First-principles data

Formula; Functional; Remark; Reaction energy relative to isolated adsorbed species, without coadsorbate interactions [eV]
the reaction Al(N(CH3)2)3Br* → Al(N(CH3)2)2Br* + N(CH3)2* on Al-terminated D023-ZrAl3(110); RPBE//rev-vdW-DF2; this method puts whole depositions too far uphill; -1.44